Relaxed structures from a DFT study of atomic N adsorbed on diamond(111), with one H on each top C atom

They can include metastable forms and reference structures, such as a clean host or a free molecule. Learned potentials proposed many of the starting structures, and made any amorphous part.

A slab (C96H32N, net moment 1 μB), relaxed in r2SCAN+rVV10 with the first 48 atoms held:
129
Lattice="10.0616 0 0 -5.0308 8.7136 0 0 0 24" pbc="T T F"
H 1.258 0.726 5
H 3.773 0.726 5
H 6.288 0.726 5
H 8.804 0.726 5
H 0 2.905 5
H 2.515 2.905 5
H 5.031 2.905 5
H 7.546 2.905 5
H -1.258 5.083 5
H 1.258 5.083 5
H 3.773 5.083 5
H 6.288 5.083 5
H -2.515 7.261 5
H 0 7.261 5
H 2.515 7.261 5
H 5.031 7.261 5
C 1.258 0.726 6.101
C 3.773 0.726 6.101
C 6.288 0.726 6.101
C 8.804 0.726 6.101
C 0 2.905 6.101
C 2.515 2.905 6.101
C 5.031 2.905 6.101
C 7.546 2.905 6.101
C -1.258 5.083 6.101
C 1.258 5.083 6.101
C 3.773 5.083 6.101
C 6.288 5.083 6.101
C -2.515 7.261 6.101
C 0 7.261 6.101
C 2.515 7.261 6.101
C 5.031 7.261 6.101
C 0 0 6.615
C 2.515 0 6.615
C 5.031 0 6.615
C 7.546 0 6.615
C -1.258 2.178 6.615
C 1.258 2.178 6.615
C 3.773 2.178 6.615
C 6.288 2.178 6.615
C -2.515 4.357 6.615
C 0 4.357 6.615
C 2.515 4.357 6.615
C 5.031 4.357 6.615
C -3.773 6.535 6.615
C -1.258 6.535 6.615
C 1.258 6.535 6.615
C 3.773 6.535 6.615
C 0 0 8.155
C 2.515 0.001 8.157
C 5.031 0 8.158
C 7.546 0 8.155
C -1.258 2.179 8.153
C 1.258 2.178 8.155
C 3.772 2.178 8.157
C 6.288 2.178 8.157
C -2.515 4.357 8.154
C 0 4.356 8.153
C 2.515 4.357 8.155
C 5.031 4.357 8.155
C -3.773 6.535 8.155
C -1.258 6.535 8.157
C 1.258 6.535 8.155
C 3.773 6.535 8.155
C 5.027 1.45 8.674
C -0.001 1.452 8.666
C 2.516 1.452 8.67
C 7.547 1.453 8.665
C -1.258 3.631 8.666
C 1.257 3.631 8.666
C 3.773 3.631 8.668
C 6.288 3.631 8.667
C -2.516 5.809 8.667
C 0 5.808 8.665
C 2.516 5.809 8.667
C 5.031 5.809 8.667
C -3.773 7.987 8.668
C -1.257 7.992 8.674
C 1.258 7.987 8.668
C 3.773 7.987 8.667
C -0.001 1.453 10.212
C 2.507 1.457 10.213
C 5.038 1.456 10.224
C 7.549 1.454 10.209
C -1.258 3.631 10.213
C 1.257 3.631 10.212
C 3.772 3.631 10.214
C 6.289 3.632 10.213
C -2.517 5.808 10.213
C 0 5.806 10.209
C 2.516 5.808 10.214
C 5.03 5.809 10.215
C -3.774 7.989 10.214
C -1.257 7.979 10.224
C 1.261 7.986 10.214
C 3.774 7.988 10.214
C 1.252 0.727 10.702
C 6.296 0.725 10.701
C 8.804 0.727 10.699
C 0 2.905 10.7
C 2.512 2.908 10.702
C 5.033 2.91 10.705
C 7.546 2.905 10.7
C -1.258 5.083 10.7
C 1.257 5.082 10.699
C 3.773 5.083 10.702
C 6.288 5.083 10.701
C -2.519 7.257 10.705
C 0.005 7.255 10.701
C 2.517 7.26 10.701
C 5.031 7.261 10.702
C 3.757 0.735 10.752
H 1.261 0.732 11.802
H 6.331 0.73 11.803
H 8.804 0.729 11.803
H 0.002 2.903 11.804
H 2.511 2.899 11.802
H 5.031 2.916 11.807
H 7.546 2.903 11.804
H -1.256 5.084 11.804
H 1.255 5.081 11.803
H 3.772 5.082 11.805
H 6.289 5.082 11.805
H 0.019 7.222 11.803
H -2.525 7.255 11.807
H 2.518 7.26 11.805
H 5.031 7.263 11.806
N 3.695 0.771 12.185
H 4.523 0.294 12.549

A slab (C96H32N, net moment 3 μB), relaxed in r2SCAN+rVV10 with the first 48 atoms held:
129
Lattice="10.0616 0 0 -5.0308 8.7136 0 0 0 24" pbc="T T F"
H 1.258 0.726 5
H 3.773 0.726 5
H 6.288 0.726 5
H 8.804 0.726 5
H 0 2.905 5
H 2.515 2.905 5
H 5.031 2.905 5
H 7.546 2.905 5
H -1.258 5.083 5
H 1.258 5.083 5
H 3.773 5.083 5
H 6.288 5.083 5
H -2.515 7.261 5
H 0 7.261 5
H 2.515 7.261 5
H 5.031 7.261 5
C 1.258 0.726 6.101
C 3.773 0.726 6.101
C 6.288 0.726 6.101
C 8.804 0.726 6.101
C 0 2.905 6.101
C 2.515 2.905 6.101
C 5.031 2.905 6.101
C 7.546 2.905 6.101
C -1.258 5.083 6.101
C 1.258 5.083 6.101
C 3.773 5.083 6.101
C 6.288 5.083 6.101
C -2.515 7.261 6.101
C 0 7.261 6.101
C 2.515 7.261 6.101
C 5.031 7.261 6.101
C 0 0 6.615
C 2.515 0 6.615
C 5.031 0 6.615
C 7.546 0 6.615
C -1.258 2.178 6.615
C 1.258 2.178 6.615
C 3.773 2.178 6.615
C 6.288 2.178 6.615
C -2.515 4.357 6.615
C 0 4.357 6.615
C 2.515 4.357 6.615
C 5.031 4.357 6.615
C -3.773 6.535 6.615
C -1.258 6.535 6.615
C 1.258 6.535 6.615
C 3.773 6.535 6.615
C 0 0 8.155
C 2.515 0 8.155
C 5.031 0 8.155
C 7.546 0 8.155
C -1.258 2.178 8.155
C 1.258 2.178 8.155
C 3.773 2.178 8.155
C 6.288 2.178 8.155
C -2.515 4.357 8.155
C 0 4.357 8.155
C 2.515 4.357 8.155
C 5.031 4.357 8.155
C -3.773 6.535 8.155
C -1.258 6.535 8.155
C 1.258 6.535 8.156
C 3.773 6.535 8.155
C 0 1.452 8.668
C 2.515 1.452 8.668
C 5.031 1.452 8.668
C 7.546 1.452 8.668
C -1.258 3.631 8.668
C 1.258 3.631 8.668
C 3.773 3.631 8.668
C 6.288 3.631 8.667
C -2.515 5.809 8.667
C 0 5.809 8.668
C 2.515 5.809 8.668
C 5.031 5.809 8.667
C -3.773 7.987 8.667
C -1.258 7.987 8.668
C 1.258 7.987 8.668
C 3.773 7.987 8.668
C 0 1.452 10.216
C 2.515 1.452 10.216
C 5.031 1.452 10.216
C 7.546 1.452 10.216
C -1.258 3.631 10.216
C 1.258 3.631 10.215
C 3.773 3.631 10.216
C 6.288 3.631 10.215
C -2.516 5.809 10.215
C 0 5.809 10.216
C 2.515 5.809 10.216
C 5.031 5.809 10.215
C -3.773 7.987 10.215
C -1.258 7.987 10.215
C 1.258 7.987 10.216
C 3.773 7.987 10.215
C 1.258 0.726 10.703
C 3.773 0.726 10.703
C 6.288 0.726 10.703
C 8.804 0.726 10.703
C 0 2.904 10.703
C 2.515 2.904 10.703
C 5.031 2.905 10.703
C 7.546 2.905 10.703
C -1.258 5.083 10.703
C 1.258 5.083 10.703
C 3.773 5.083 10.703
C 6.288 5.083 10.701
C -2.516 7.261 10.701
C 0 7.261 10.703
C 2.515 7.261 10.703
C 5.031 7.261 10.701
H 1.258 0.724 11.807
H 3.773 0.726 11.807
H 6.288 0.726 11.807
H 8.804 0.726 11.807
H 0 2.905 11.807
H 2.515 2.905 11.807
H 5.031 2.905 11.807
H 7.546 2.905 11.807
H -1.259 5.084 11.807
H 1.258 5.083 11.807
H 3.775 5.084 11.807
H 6.288 5.084 11.805
H -2.517 7.261 11.805
H -0.001 7.261 11.807
H 2.516 7.261 11.807
H 5.032 7.261 11.805
N 6.279 6.506 14.009
